Computed values

SnSiS3 (P21/c)
functional: r2SCAN+rVV10 shifted to the HSE06 gap
calculated absorption onset energy minus bandgap: 0.11 eV
lowest photon energy with direct absorption coefficient α_dir ≥ 10 μm⁻¹: 3.27 eV
optical absorption coefficient for vertical transitions at a wavelength of 589 nm: 0.00 per μm
maximum theoretical PV efficiency for a 0.5-micrometer-thick absorber (direct absorption only): 10.5 %

La2ZnAl (Pmm2)
functional: DFT-r2SCAN
absorption cross section per particle volume (C_abs/V) for a small sphere immersed in water, 400 to 700 nm: 14 μm²/μm³
absorption cross section per particle volume (C_abs/V) for a small sphere immersed in water, 700 to 1350 nm: 3.7 μm²/μm³

FrGa(SeO4)2 (C2/m)
functional: DFT-r2SCAN
energy separation between the two highest valence bands: 0.13 eV

Ga-1212 Sr2EuCu2GaO7
functional: r2SCAN+U
average volume per atom: 13.1 Å^3/atom